Calculated properties

La3AlVSe7 (lanthanum aluminum vanadium selenide) (P6_3) by r²SCAN+rVV10 and HSE06 -> maximum polar-mode LO frequency ω_LO 396 1/cm